Simulation summary

At the GGA-PBEsol level, HfPtNi2Si4 (Pm) shows a mean distance from the Hf site to its 13 nearest neighbours of 2.927 Å.